Calculated properties

We ran PET-MAD-S 1.6 (machine-learned potential) on SrCaZnAs2 [Cmc21] and found that its shear modulus (Hill average) is 30.66 GPa, its Young's modulus (Hill average) is 75.39 GPa, its Poisson's ratio (Hill average) is 0.230, its longitudinal speed of sound in a polycrystal is 4.377 km/s, its transverse speed of sound in a polycrystal is 2.593 km/s and its elastic Debye temperature is 292.5 K.
When Al5GaSe6 [Cm] is calculated with PET-OMat-S+D3(BJ) (machine-learned potential), the volume is 24.6 Å³/atom.
We ran r²SCAN+rVV10 on a neutral vacant Te site (Va(Te)) in MnNiSTe [R3m] (28-site supercell) (remark: doubtful) and found that its largest spin moment on one atom is 4.106 μB.
We ran r²SCAN+rVV10 on CoPt2Ni(110) surface [Pmm2] (film 8.6 angstroms in thickness) and found that its density of states within about 0.2 eV of the Fermi level is 0.878 states/eV per atom, its spin polarisation near the Fermi level is -61.92 % and its largest spin moment on one atom is 2.223 μB.